{"compound": "(001)-oriented Fe5Co6Ga surface", "space_group": "Immm, orthorhombic", "system": "d_slab = 11.9 Å", "method": "PBEsol", "mean distance to the nearest neighbour [Å]": 2.393, "distance between the film's outermost nuclei [Å]": 10.03, "shortest distance between two atoms [Å]": 2.332}
{"compound": "CdZn3Sn2O8", "space_group": "R-3m", "system": "neutral Cd-on-Zn antisite, 28-atom cell, from the pure elements", "method": "r²SCAN+D3(BJ)", "formation energy [eV]": 0.89}